Computed values

Calculations on the Ge_Tl defect in NaPdTl2F6 [I4/mmm] (on 1 of 6 sublattice sites) with r2SCAN yield a substitution energy of -0.59 eV.
With r2SCAN, we obtain for the Ir_Rh defect in LaRhNiAl2 [Cmme] (on 1 of 6 sublattice sites) a substitution energy of 0.01 eV.
With r2SCAN, we obtain for the Cu_Mg defect (site 1 of 2) in ordered Mg0.4Cd0.6S [R3m] (on 1 of 8 sublattice sites) a substitution energy of 3.57 eV.
Calculations on Ge substituting for Al (site 3 of 4) in GaAl2N2P [P1] (1 in 8) with WC (remark: doubtful: it includes the strain energy of another functional's geometry) yield a substitution energy of 3.00 eV.
Calculations on the Te_As defect (site 4 of 4) in In7GaAs4Sb4 [Pm] (on 1 of 8 sublattice sites) with r2SCAN+D3(BJ)-ATM (remark: doubtful) yield a substitution energy of 0.17 eV.
With r2SCAN, we obtain for Ga substituting for In in Np2Pd2In [P4/mbm] (1 in 6) (remark: not the ground state; doubtful: it includes the strain energy of another functional's geometry) a substitution energy of -1.81 eV.
With r2SCAN, we obtain for the Hf_Nb defect in NbRh4Al5 [P4/mmm] (on 1 of 4 sublattice sites) a substitution energy of -0.28 eV.
Calculations on Y substituting for Pb in galena (PbS) [Fm-3m] (1 in 16) with r2SCAN (remark: doubtful) yield a substitution energy of -3.36 eV.
Calculations on the Na_Sr defect in SrMg2InSn [I4mm] (on 1 of 9 sublattice sites) with r2SCAN+SOC (remark: doubtful: it includes the strain energy of another functional's geometry) yield a substitution energy of 1.43 eV.
Calculations on the Mo_Nb defect in NbAsTe [C2/m] (on 1 of 10 sublattice sites) with r2SCAN+SOC (remark: doubtful: it includes the strain energy of another functional's geometry) yield a substitution energy of 1.46 eV.
With MACE-MPA-0 (machine-learned potential), we obtain for Fe substituting for Rh in HfRhCoIn [I-4m2] (1 in 8) (remark: doubtful) a substitution energy of 1.39 eV.
Calculations on the Ge_Si defect (site 2 of 3) in Ca2Pt3PdSi4 [C222] (on 1 of 12 sublattice sites) with r2SCAN yield a substitution energy of 0.46 eV.
Calculations on the F_O defect (site 4 of 8) in Ca3LaTi4O12 [Pm] (on 1 of 24 sublattice sites) with r2SCAN+D3(BJ)-ATM yield a substitution energy of 0.40 eV.
Calculations on Cd substituting for Ga (next to 6 Mg and 3 Sc) in MgScGa [P31m] (1 in 9) with r2SCAN+SOC yield a substitution energy of 0.73 eV.
Calculations on the Sn_Ga defect in Ta4ZnGaC2 [P-6m2] (on 1 of 4 sublattice sites) with PET-OMAD-S (machine-learned potential) yield a substitution energy of 0.54 eV.
With r2SCAN, we obtain for the Au_Cu defect (site 3 of 3) in AgCu3Zn4 [P4/mmm] (on 1 of 12 sublattice sites) a substitution energy of -0.14 eV.
With PBEsol, we obtain for Lu substituting for La (8-fold site) in La2SiO5 [P21/c] (1 in 8) a substitution energy of 0.61 eV.
With MS-PBEl, we obtain for the Ag_Rh defect in MgRh2NiC [P4/mmm] (on 1 of 12 sublattice sites) (remark: doubtful: it includes the strain energy of another functional's geometry) a substitution energy of 1.79 eV.
Calculations on the C_P defect in Zr4CuP [P4/mcc] (on 1 of 4 sublattice sites) with r2SCAN yield a substitution energy of 3.06 eV.
Calculations on the Sn_Sb defect (next to 1 Ga and 3 In) in InGa2AsSb2 [P3m1] (on 1 of 8 sublattice sites) with PET-OMat-S (machine-learned potential) yield a substitution energy of 0.51 eV.
With MACE-MPA-0 (machine-learned potential), we obtain for the Ag_Cu defect in CsCuBr3 [C222_1] (on 1 of 8 sublattice sites) a substitution energy of 0.04 eV.
With MACE-MPA-0 (machine-learned potential), we obtain for the Mo_V defect (next to 12 V and 2 Zn) in V8Zn [I4/mmm] (on 1 of 24 sublattice sites) a substitution energy of -0.14 eV.
Calculations on the Cu_Mo defect in Mo2C [P-31m] (on 1 of 18 sublattice sites) with PET-MAD-S 1.6 (machine-learned potential) yield a substitution energy of 1.72 eV.
Calculations on the Sn_Al defect in Ga3AlP3Sb [Amm2] (on 1 of 4 sublattice sites) with r2SCAN yield a substitution energy of 1.97 eV.